Crystal  System  Theory  Remark  Result
Si(111) capped by a monolayer of H, one on each topmost Si  etch step (*Si)GeI3 + HF(g) → *SiH + GeI3F(g) (HF breaking the last Ge-Si back bond), 1.15 nm² surface cell  transition-state theory on HSE06-D3(BJ)//r²SCAN+rVV10  r2SCAN+rVV10 missed its lab check on barriers  log10 of the rate per vacant site in s⁻¹ for barrier crossing from the gas phase, 1 Torr and 25 °C -35.7; log10 of the rate per vacant site in s⁻¹ for barrier crossing from the gas phase, 1 Torr and 250 °C -19.2; log10 of the rate per vacant site in s⁻¹ for barrier crossing from the gas phase, 1 Torr and 600 °C -10.2; log10 of the kinetic constant in s⁻¹ for the adsorbed molecule passing over the barrier at 25 °C -30.3; log10 of the kinetic constant in s⁻¹ for the adsorbed molecule passing over the barrier at 250 °C -12.3
hydroxylated α-cristobalite SiO2(101) with 4.9 single silanols per nm²  reaction O-MoCl4* + MeOH → O-MoCl3(OMe)* + HCl (co-reactant's ligand exchange; following O-H* + MoCl5 → O-MoCl4* + HCl; the grafted Mo is bonded to one O of the surface), 1.63 nm² surface cell  transition-state theory on HSE06-D3(BJ)//r²SCAN+rVV10  r2SCAN+rVV10 missed its lab check on barriers; the products lie above the transition state; the saddle may be that of another motion  log₁₀ of the rate of crossing the barrier from the gas, per free site, in s⁻¹, at p = 1 Torr and T = 200 °C 2.9; log₁₀ of the rate of crossing the barrier from the gas, per free site, in s⁻¹, at p = 1 Torr and T = 300 °C 2.4; log₁₀ of the rate of crossing the barrier from the gas, per free site, in s⁻¹, at p = 1 Torr and T = 400 °C 2.1; log10[k(100 °C)/s⁻¹], starting from the adsorbed state 3.5; log10[k(200 °C)/s⁻¹], starting from the adsorbed state 5.4; log10[k(300 °C)/s⁻¹], starting from the adsorbed state 6.6